Calculated properties

Within r2SCAN+rVV10, a single Ru adatom on Cu(111) with Ir in a quarter of its top layer (remark: not checked against measurements; the added element's arrangement is assumed) is found to have a hopping diffusion barrier in the easiest direction of 0.623 eV and a barrier for exchange with a surface atom of 1.156 eV. NO on the bare (111) surface of bixbyite Y₂O₃ (intact molecule, surface coverage 0.52 nm^-2) was studied in ωB97M-V//r2SCAN+rVV10 (remark: not checked against measurements), where its adsorption energy (negative if bound) equals -0.33 eV. Within r2SCAN, a-InGaZnO (In:Ga:Zn = 3:1:2) with one O atom replaced by F (O site with Ga–O = 1.80 Å and In–O = 2.07, 2.24 Å before defect formation, EF = E_CBM, chemical potentials from ½F₂ and ½O₂) (remark: a learned potential made the glass; not checked against measurements; one site in one model) is found to have a formation energy (charge +1) of -1.38 eV. Within r2SCAN on HSE06 geometries, a vacancy of Si next to interstitial F in 4H-SiC [P63mc] (4H polytype, charge -1, spin 1, on the hexagonal site of Si, about Cs symmetry, nucleus: Si with 4 C at 1.82 to 1.90 Å, 1.82 Å from the atom with the most spin, mean of 4 alike) is found to have a net spin on the atom (in its Voronoi cell) of 0.004 electrons. Within PBE0-D3(BJ)/SMD//B3LYP-D4, the aqueous cleavage of the Si-As bond of SiH2(OH)-AsH2 (a cluster model of arsenic-doped silicon) by F⁻ (3 additional explicit H₂O, etchant at 1 mol L⁻¹, associative reaction path) (remark: this method missed its lab check) is found to have a Gibbs energy of the reactant complex relative to the separated reactants (25 °C) of 17.5 kJ/mol, a Gibbs energy of the first transition state relative to the separated reactants (Si-F forms, 25 °C) of 48.5 kJ/mol, a Gibbs energy of the first intermediate relative to the separated reactants (adduct, 25 °C) of 27.7 kJ/mol, a Gibbs energy of the second transition state relative to the separated reactants (Si-As breaks, 25 °C) of 36.3 kJ/mol, a Gibbs energy of the second intermediate relative to the separated reactants (with the bond broken and a new group on the center, 25 °C) of 25.4 kJ/mol and a Gibbs energy of the third transition state relative to the separated reactants (H transfer, 25 °C) of 26.4 kJ/mol. An inhibitor layer of thiophene (bound by thiophene → C4H4S*) on clean Ru(0001) surface (lateral cell area 1.57 nm², 0.6 molecules per square nanometre) was studied in r2SCAN+rVV10, where its work function equals 4.67 eV. Within r2SCAN+rVV10, a Cl atom (bonded to Ga, and to Zn of the surface) of intact adsorbed GaCl3 on bare a-InGaZnO₄ surface (coverage 0.86 × 10¹⁴ cm⁻²) (remark: one small patch, and a learned potential made the glass; partly dissociated, with a bond stretched by over 18%) is found to have a bond length Cl-Ga of 2.52 Å, a bond length Cl-Zn (to the surface) of 2.23 Å and a height above the adsorbate-free surface's top heavy atom of 0.5 Å. polar orthorhombic (Pca2_1) ZrO₂, La on 12.5% of cation sites, Ti on 6.25% of cation sites, compensating O vacancies on 3.12% of O sites (zero external stress, one Zr₂₆La₄Ti₂O₆₂ SQS supercell, one domain, index 1 for the long axis and 3 for the polar axis, pointing along P relative to fluorite) was studied in HSE06 (remark: not checked against measurements; the polar phase is strongly distorted), where its elastic constant C11 equals 284 GPa, its elastic constant C22 equals 364 GPa, its elastic constant C33 equals 335 GPa, its elastic constant C23 equals 125 GPa, its elastic constant C13 equals 80 GPa and its elastic constant C12 equals 125 GPa. An O atom (bonded to 4 Hf at 2.03 to 2.54 Å; 0.2 Å from the defect's centre; 4.2 Å into the amorphous HfO2 from the electrode's outer plane) at an O vacancy (4.2 Å into the amorphous HfO2 from the electrode's outer plane) in a stack of metal-insulator-metal stack (amorphous HfO₂, TiN(001) electrodes, O excess of 5.2 atoms/nm²) was studied in LAK ΔSCF on r2SCAN geometries (remark: atoms' shifts narrowly missed their lab check; one small model of the interface; the stack has a lower, rebuilt form; includes a wider rearrangement of the stack; atoms move off their sites; the defect has rebonded away from its first site; the shift's zero is unsure by a few tenths of an eV), where its core-level O 1s binding-energy shift (relative to the mean line 3 to 5.5 Å from the metal in the amorphous HfO2 without the defect) equals 0.37 eV. Within RPBE//rev-vdW-DF2, the reaction SiI* + H* → HI* + Si* on Ru/Si-terminated CsCl-type RuSi(110) is found to have an activation barrier from the separately adsorbed reactants of 1.65 eV. gaseous Ru(CH2CHCHCH2)(CO)2 was studied in ωB97X-D3(BJ), where its dipole moment equals 2.43 D. The etch step *Ti + *Cl → TiCl(g) (the Ti is an adatom, and takes Cl from the terrace) on Ti(0001) with 0.8 Cl/nm² on the terrace (periodic surface cell, 1.19 nm² in area) was studied in RPBE//r2SCAN+rVV10 (remark: not checked against measurements; its electronic state is in doubt; r2SCAN+rVV10's magnetism here may be an artefact; the open-shell product is less sure; the saddle may be that of another motion), where its overall barrier (largest rise from any state to a later one, desorption included) equals 3.98 eV. The reaction Zn(Me2amd)* + F* + H(Me2amd)(g) → Zn(Me2amd)2* + HF(g) (Me2amd = N,N'-dimethylacetamidinate) at a top Zn atom (originally bonded to 4 F and 1 O) on fluorinated wurtzite ZnO (101̄0) surface with an F coverage of 11.9 nm⁻² (periodic surface cell, 1.34 nm² in area) was studied in rev-vdW-DF2//r2SCAN+rVV10 (remark: not checked against measurements; the surface is metastable, as it has a lower form), where its reaction energy of the ligand's uptake equals -0.29 eV. Within rev-vdW-DF2, the elementary step COOH* + * → CO* + OH* on Rh(111) is found to have a C-O distance in the transition state (breaking bond) of 1.73 Å, a magnitude of the transition state's imaginary frequency (rigid slab) of 291 cm-1, a net Bader charge on the adsorbate in the transition state of -0.37 e and a zero-point correction to the forward barrier of -0.08 eV. The etch step (*Si)2Ge(OH)2 + H2O(g) → (*Si)Ge(OH)3 + *SiH (H2O breaking the Ge-Si back bond; once the site has reacted with 1 H2O) on Si₀.₅Ge₀.₅(100)-2×1 with one H saturating the dangling bond of each dimer atom (site: Ge, initial bonds: O 1.79 Å, O 1.80 Å, Si 2.40 Å, Si 2.41 Å, bond broken: 2.41 Å, cell area: 1.22 nm²) was studied in transition-state theory on r2SCAN+rVV10 (remark: this method missed its lab check on barriers; one random arrangement of the alloy), where its log10 of the rate of crossing the barrier in s⁻¹ (from the gas at 1 Torr, per free site, 25 °C) equals -19.0, its log10 of the rate of crossing the barrier in s⁻¹ (from the gas at 1 Torr, per free site, 250 °C) equals -10.2, its log10 of the rate of crossing the barrier in s⁻¹ (from the gas at 1 Torr, per free site, 600 °C) equals -5.3, its log10 of the rate constant of crossing the barrier in s⁻¹ (from the adsorbed state, 25 °C) equals -16.1, its log10 of the rate constant of crossing the barrier in s⁻¹ (from the adsorbed state, 250 °C) equals -4.0 and its log10 of the rate constant of crossing the barrier in s⁻¹ (from the adsorbed state, 600 °C) equals 2.4. gaseous SiF2(NCO)⁺ (singlet, cation of: difluoro(isocyanato)silicon) was studied in ωB97X-D3(BJ), where its zero-point energy equals 0.572 eV and its highest harmonic wavenumber equals 2462 cm-1. an unsupported 6-cation-layer Hf₀.₅Zr₀.₅O₂ (100) slab cleaved from the monoclinic P21/c phase (Hf/Zr alternating plane by plane, εxx = εyy = +1.5%, unpassivated) was studied in r2SCAN on r2SCAN+rVV10 geometries (remark: not checked against measurements), where its surface energy (mean of both faces, relative to the equally strained crystal) equals 1.78 J/m², its energy relative to the bulk monoclinic (P21/c) phase without strain equals 536.5 meV per cation, its energy of the equally strained crystal that it was cut from relative to the bulk monoclinic (P21/c) phase without strain equals 12.9 meV per cation and its magnitude of the difference between its faces' vacuum levels equals 0.00 eV. Within transition-state theory on r2SCAN+rVV10, one NH3 molecule in amorphous Si₃₆F₈O₆₈ representing fluorosilicate glass (SiOF) with 7 at.% F (remark: not checked against measurements; the glass is a bond-switching model; uncertain by an order of magnitude or more; a real film may be far more permeable; in some cells a lower path may be missing) is found to have a log10 of the permeability in mol/(m s Pa) (dilute gas, 200 °C, median over 5 cells) of -18.9, a log10 of the permeability in mol/(m s Pa) (dilute gas, 400 °C, median over 5 cells) of -17.9 and a log10 of the permeability in mol/(m s Pa) (dilute gas, 900 °C, median over 5 cells) of -16.8. the reaction CCCHO* → HCO* + C2* on Mo(110) was studied in r2SCAN+rVV10//rev-vdW-DF2 (remark: the same calculation in rev-vdW-DF2 missed its lab check), where its activation barrier from the adsorbed reactant equals 0.83 eV. Within r2SCAN on HSE06 geometries, a titanium-for-zirconium substitution in m-O₂Zr (charge +2, spin 1, about C1 symmetry, nucleus: Ti with 7 O at 1.89 to 2.17 Å, part of the defect, 2.11 Å from the atom with the most spin) (remark: not checked against measurements; a lower, rearranged state exists) is found to have a quadrupole coupling eQVzz/h of ⁴⁷Ti of -21.0 MHz. Within transition-state theory on rev-vdW-DF2//r2SCAN+rVV10, the reaction O-H* + HfCl4 → O-HfCl3* + HCl at a full inhibitor layer of 2,2,6,6-tetramethyl-3,5-heptanedione (enol) (bound by Hthd + OH* → C11H19O2* + H2O; 1.7 per nm²) on amorphous HfO₂ with 6.7 OH/nm² (1.19 nm² supercell, gas pressure 10 Pa) (remark: not checked against measurements; a surface atom is drawn up, over an unknown barrier; an unconfirmed saddle; one patch of a glass that a learned potential made; with estimated vibrations) is found to have a log10 of the rate constant of the reaction from the adsorbed state in s⁻¹ (250 °C) of 2.4. the Σ15 (5-12)[11-2] symmetric tilt grain boundary in fcc Ag was studied in r2SCAN + Landauer transport (remark: this method missed its lab check), where its specific resistance equals 0.124 fΩ m², its mean electron reflection probability equals 9.85 % and its Landauer conductance per area equals 0.7929 ×10¹⁵ S/m². Within r2SCAN, a Zn atom (bonded to 4 O; 3.57 Å from the defect) at interstitial H (charge -1; as a hydroxyl; nearest metals Zn at 2.2 Å, Zn at 2.4 Å, Zn at 2.4 Å, Ga at 2.6 Å and In at 2.9 Å) in a-In–Ga–Zn–O with cation ratio In:Ga:Zn = 1:1:4 (remark: not checked against measurements; a learned potential made the glass; it may ionize in a larger cell; metals trap two of the electrons, and in HSE06 such forms are almost never as stable as charge +1; without the cell's charged background, about 0.2 eV higher per unit of positive charge; with the core hole its sign may differ) is found to have an initial-state Zn 1s binding-energy shift (relative to its element's mean in the defect-free film) of -0.18 eV and an initial-state Zn 1s binding-energy shift (relative to the same atom without the defect) of -0.01 eV. Within r2SCAN+rVV10, the band of the Si-H stretch of SiH bonded to C and two Cl (one mode per cell) at the reacting site after the step SiH2Cl2(g) → SiHCl2* + H* (at the two atoms of one dimer (bare Si and bare C)) on clean Si(001)-2×1 (2.4 nm² cell) (remark: the product may have lower forms) is found to have a harmonic wavenumber of 2216 cm-1, an anharmonic wavenumber (Morse estimate) of 2136 cm-1 and a harmonic wavenumber with D in place of H of 1594 cm-1. Within r2SCAN ΔSCF on r2SCAN+rVV10 geometries, a C atom (bonded to 3 H and C; the 3rd highest in binding energy of 3 such; one of 2 alike) of gaseous di-sec-butylamine (HNsBu2) (free molecule) is found to have a core-level C 1s binding energy (from the vacuum level, calibrated to one measured line) of 290.10 eV, a core-level C 1s binding-energy shift (relative to C bonded to 4 H in gaseous CH4) of -0.74 eV, an initial-state part of the C 1s shift (relative to C bonded to 4 H in gaseous CH4) of 0.03 eV and a final-state (screening) part of the C 1s shift (relative to C bonded to 4 H in gaseous CH4) of -0.77 eV. gaseous ZrBr2⁻ (doublet, anion of: zirconium dibromide) was studied in B2GP-PLYP-D3(BJ)//ωB97X-D3(BJ) (remark: a ground state's spin is unsure), where its electronic energy of the quartet relative to the doublet equals 0.27 eV. The band of the O-H stretch of hydrogen-bonded OH bonded to Si (one mode per cell) at the reacting site after the step O-H* + Hf(NEtMe)4 → O-Hf(NEtMe)3* + HNEtMe on α-cristobalite SiO₂(101) surface with 4.9 single silanol groups per nm² (computational cell 1.6 nm² in area) was studied in r2SCAN+rVV10 (remark: the product may have lower forms), where its mean length of the stretching bonds equals 1.020 Å, its Cartesian force constant between the bond's two atoms (along the bond) equals 26.2 eV/Å² and its hydrogen-bond length from H to N equals 1.72 Å. Within transition-state theory with Eckart tunneling on r2SCAN-D4//ωB97X-D3(BJ), the gas-phase addition of BCl₃ to MoOF₄ to form Mo(BCl₂O)ClF₄ (remark: not checked against measurements; may be far slower at low pressure) is found to have a log10 of the rate constant in cm³ molecule⁻¹ s⁻¹ (100 °C, high-pressure limit) of -22.7, a log10 of the rate constant in cm³ molecule⁻¹ s⁻¹ (200 °C, high-pressure limit) of -21.0, a log10 of the rate constant in cm³ molecule⁻¹ s⁻¹ (300 °C, high-pressure limit) of -19.8 and a log10 of the rate constant in cm³ molecule⁻¹ s⁻¹ (400 °C, high-pressure limit) of -19.0. Within RPBE on rescaled r2SCAN geometries, a free-standing 0.59 nm diameter [110] nanowire of RhSi [P213] (14 atoms per repeat, as Rh7Si7, 300 K, current along the wire) (remark: not checked against measurements) is found to have a ballistic conductance of 1.63 G₀, a ballistic conductance per cross-sectional area of 0.454 ×10¹⁵ S/m², a ratio to the bulk's ballistic conductance per area of 4.37 and a ratio to the bulk's conductivity (at the same constant relaxation time) of 3.71. Within PBEsol + Boltzmann transport with a constant mean free path, Ir3Sn7 [Im-3m] (r2SCAN structure) (remark: the same calculation in r2SCAN missed its lab check) is found to have an apparent carrier density from the size of the mean Hall coefficient at 295 K of 0.0882 ×10²² cm⁻³ and a Hall mobility at 295 K per nm of mean free path of 8.11 cm²/(V s). A Zn atom (bonded to 5 O; 3.20 Å from the defect) at an O vacancy holding one H (charge -1; as H on metal; the missing O was bonded to 1 In, 2 Ga and 1 Zn; nearest metals Ga at 1.6 Å, In at 1.8 Å, Ga at 2.1 Å, Zn at 2.6 Å and Zn at 3.6 Å) in a-In–Ga–Zn–O with cation ratio In:Ga:Zn = 1:2:1 was studied in r2SCAN (remark: such values missed their lab check; a learned potential made the glass; metals trap two of the electrons, and in HSE06 such forms are almost never as stable as charge +1), where its quadrupole coupling C_Q of ⁶⁷Zn equals -20.6 MHz and its field-gradient asymmetry η equals 0.30. Within r2SCAN, an extra Ru atom in amorphous AlN (charge +4, mean over cells' lowest sites) (remark: a learned potential made the glass) is found to have a Bader charge of Ru of 1.17 e and a net spin moment of 1.3 μB.